Calculated properties

compound & symmetry & functional & formation enthalpy [eV per atom] \\
\hline
BiYTe$_{3}$ & R$\bar{3}$m, No. 166 & r2SCAN+rVV10 & -0.94 \\
TlNi3Se3 & R-3 & DFT-r2SCAN & -0.30 \\